Calculated properties

CaMg11Al [C2/m]
functional: DFT-r2SCAN
elastic modulus c46: -0.4 GPa

Pd15GaBi4 [P4/mmm]
functional: DFT-r2SCAN
real permittivity ε′ at 633 nm: -7.8
absorptive part ε2 of the complex permittivity for 633 nm light: 39

CrSbS4 [C2/m]
functional: r2SCAN+rVV10 shifted to the HSE06 gap
calculated absorption onset energy minus bandgap: 0.70 eV
threshold energy for direct absorption of 10 per micrometer: 2.10 eV
direct contribution to the absorption coefficient at 589 nm: 10 per μm
theoretical maximum power conversion efficiency of a 0.5 μm thick solar cell from direct absorption: 14.3 %

BaSr2MgI8 [P2/m]
functional: r2SCAN+rVV10
mean atomic volume: 44 Å³/atom

TiGeSe4 [Cmc21]
functional: r2SCAN+rVV10 shifted to the HSE06 gap
calculated absorption onset energy minus bandgap: 0.38 eV
threshold energy for direct absorption of 10 per micrometer: 1.84 eV
direct contribution to the absorption coefficient at 589 nm: 8.0 per μm
theoretical maximum power conversion efficiency of a 0.5 μm thick solar cell from direct absorption: 21.8 %

Eu2GeI6 [P-31m]
functional: DFT-HSE06
calculated electronic band gap: 3.0 eV

Na5NpS5 [C2/m]
functional: DFT-r2SCAN
mean Bader basin volume V_Bader of Na: 9.8 Å³
mean Bader basin volume V_Bader of Np: 18.4 Å³
mean Bader basin volume V_Bader of S: 37.0 Å³

YMnAl3 [Pnma]
functional: DFT-r2SCAN
occupation n_4d per Y atom: 2.2
EF-referenced center of mass of the occupied Y 4d partial DOS: -1.98 eV
occupation n_3d per Mn atom: 5.8
EF-referenced center of mass of the occupied Mn 3d partial DOS: -2.63 eV
occupation n_3p per Al atom: 2.3
EF-referenced center of mass of the occupied Al 3p partial DOS: -3.07 eV